Task: estimate the SevenNet-l3i5 (machine-learned potential) result for VPb2 [Fddd] (remark: without LO-TO splitting).
Answer: highest Γ-point phonon frequency 214 cm-1

Q: What does SevenNet-l3i5 (machine-learned potential) give for Mo3Mn2 [P4/mmm] (remark: without LO-TO splitting)?
A: The highest Γ-point phonon frequency is 232 cm-1.

Q: What does HSE06+D3 give for CCl3F3Si [C2/m] (remark: without LO-TO splitting)?
A: The highest Γ-point phonon frequency is 1217 cm-1.

Task: estimate the PET-OMat-S (machine-learned potential) result for Ti3TaCo4 [R-3m] (remark: without LO-TO splitting).
Answer: highest Γ-point phonon frequency 282 cm-1

Q: What does DFT (PBEsol) give for Pd2AuCuSn4 [P-3m1] (remark: without LO-TO splitting)?
A: The highest Γ-point phonon frequency is 222 cm-1.

Task: estimate the DFT (PBEsol) result for Sr5Ag [P4/mmm] (remark: without LO-TO splitting).
Answer: highest Γ-point phonon frequency 117 cm-1

Task: estimate the PET-OMat-S (machine-learned potential) result for Ga3Sc4BN8 [P3m1] (remark: without LO-TO splitting).
Answer: highest Γ-point phonon frequency 1079 cm-1

Task: estimate the MACE-MPA-0 (machine-learned potential) result for Pu2O2Se [P-3m1] (remark: without LO-TO splitting).
Answer: highest Γ-point phonon frequency 354 cm-1

Task: estimate the DFT (PBEsol) result for Ti3Rh6SnPb2 [Immm] (remark: without LO-TO splitting).
Answer: highest Γ-point phonon frequency 247 cm-1

Task: estimate the DFT (PBEsol) result for NaBaAgSnS4 [I-4] (remark: without LO-TO splitting).
Answer: highest Γ-point phonon frequency 341 cm-1

Q: What does SevenNet-l3i5 (machine-learned potential) give for Pb2CdSnTe4 [R-3m] (remark: without LO-TO splitting)?
A: The highest Γ-point phonon frequency is 134 cm-1.

Task: estimate the MACE-MPA-0+D3(BJ) (machine-learned potential) result for K2BiSbO4 [C2] (remark: without LO-TO splitting).
Answer: highest Γ-point phonon frequency 566 cm-1